## CrCo7 (space group P4/mmm), -1.5% biaxial strain in the (001) plane
DFT-r2SCAN results
remark: doubtful
strain energy per atom: 2.828 meV/atom
average of the two in-plane principal stresses (tension taken as positive): -3.091 GPa

## BN (space group F-43m), -2% biaxial strain in the (111) plane
DFT (LDA) results
strain energy per atom: 16.57 meV/atom
average of the two in-plane principal stresses (tension taken as positive): -23.74 GPa

## Pd$_5$SrGe$_2$ (space group Immm), +3.6% biaxial strain in (001), no Poisson relaxation
PET-OMat-S (machine-learned potential) results
strain energy per atom: 31.06 meV/atom
average of the two in-plane principal stresses (tension taken as positive): 6.888 GPa

## Mn$_5$Si$_3$ (space group P6$_3$/mcm), (0001) in-plane biaxial strain of -1%
PET-MAD-S 1.6 (machine-learned potential) results
strain energy per atom: 3.693 meV/atom
average of the two in-plane principal stresses (tension taken as positive): -5.503 GPa

## RhCo3Al4 (space group P4/mmm), +2.25% uniaxial strain along [001], other dimensions held
DFT-r2SCAN results
remark: doubtful
strain energy per atom: 5.927 meV/atom

## anatase TiO$_2$ (space group I4$_1$/amd), [001]–[100] shear strain: +1.12%
MACE-MPA-0 (machine-learned potential) results
strain energy per atom: 0.246 meV/atom
τ$_{shear}$: 0.600 GPa

## Nb$_2$SnO$_6$ (space group C2/c), (001) in-plane biaxial strain of +4.5%
DFT-PBEsol results
strain energy per atom: 31.24 meV/atom
average of the two in-plane principal stresses (tension taken as positive): 8.389 GPa

## A15 SnNb$_3$ (space group Pm$\bar{3}$n), (110) in-plane biaxial strain of -1%
PET-OMat-S (machine-learned potential) results
strain energy per atom: 1.692 meV/atom
average of the two in-plane principal stresses (tension taken as positive): -1.594 GPa